{"formula": "amorphous InGaZnO4 cooled from the melt at 270 K/ps", "case": "Zn atom (neighbours O at 1.97, 1.99 and 2.07 Å; H at 1.63 Å; nearest metal Zn at 2.91 Å; 1.63 Å from the defect) at an O vacancy holding two H (charge +2; as one H on metal and a hydroxyl; the missing O was bonded to 2 In and 2 Zn; nearest metals Zn at 1.7 Å, Zn at 1.9 Å, In at 2.9 Å, In at 3.4 Å and Ga at 3.5 Å)", "xc": "HSE06 ΔSCF on r²SCAN geometries", "remark": "not checked against measurements; a learned potential made the glass; includes a lasting rearrangement of the glass; without the cell's charged background, about 0.2 eV higher per unit of positive charge", "XPS chemical shift ΔE_b of the Zn 2p level relative to its mean in the defect-free film [eV]": 0.30}